Mg3Y3RhPd2 (P31m), neutral Mg interstitial, 27-atom cell, from the pure elements | r2SCAN meta-GGA | formation enthalpy 2.74 eV
Na2BiSbTe4 (P2/m, No. 10), neutral vacant tellurium site (next to 2 Bi, 3 Na and 1 Sb), 32-atom supercell, referenced to the pure elements | optB86b-vdW (remark: doubtful: it includes the strain energy of another functional's geometry) | formation enthalpy 1.96 eV
NbPdCu4 (F-43m, No. 216), neutral vacant niobium site, 24-atom supercell, referenced to the pure elements | HSE06 hybrid DFT (remark: doubtful: it includes the strain energy of another functional's geometry) | formation enthalpy 1.35 eV
Mg9LaSc2 (C2/m), neutral Sc vacancy, 36-atom cell, from the pure elements | HSE06 hybrid DFT (remark: doubtful: it includes the strain energy of another functional's geometry) | formation enthalpy 1.74 eV
Y6Ga2Al (P-62m, No. 189), neutral vacant yttrium site (11-fold site), 27-atom supercell, referenced to the pure elements | HSE06 hybrid DFT (remark: doubtful: it includes the strain energy of another functional's geometry) | formation enthalpy 1.86 eV
MnPt3O6 (Cmmm, No. 65), neutral vacant oxygen site (3-fold site), 30-atom supercell, referenced to the pure elements | r2SCAN+rVV10 (remark: not the ground state; doubtful: it includes the strain energy of another functional's geometry) | formation enthalpy 2.71 eV
Ga5AlN2P4 (Cm, No. 8), neutral vacant nitrogen site (site 1 of 2), 36-atom supercell, referenced to the pure elements | r2SCAN+SOC (remark: doubtful: it includes the strain energy of another functional's geometry) | formation enthalpy 2.30 eV
AuRhO2 (P6_3/mmc, No. 194), neutral gold-on-rhodium antisite defect, 32-atom supercell, referenced to the pure elements | DFT-LDA (remark: doubtful: it includes the strain energy of another functional's geometry) | formation enthalpy 3.07 eV
Cd3ZnS4 (R3m), neutral Zn interstitial, 32-atom cell, from the pure elements | r2SCAN meta-GGA | formation enthalpy 2.81 eV
cubic barium silicide, neutral nitrogen interstitial, Si-rich environment, 24 atoms per supercell | r2SCAN+rVV10 (remark: doubtful: it includes the strain energy of another functional's geometry) | formation enthalpy -0.90 eV
Zr5TiZn6 (Cmmm), neutral Zn vacancy (next to 1 Ti, 6 Zn and 7 Zr), 36-atom cell, from the pure elements | GGA-PBEsol | formation enthalpy 1.77 eV
NaNiO6I (P312, No. 149), neutral vacant oxygen site, 27-atom supercell, referenced to the pure elements | r2SCAN meta-GGA | formation enthalpy 1.99 eV